Crystal	Symmetry	Functional	Average volume per atom [Å³ per atom]
W2C	Pbcn	PET-MAD-S 1.6 (machine-learned potential)	12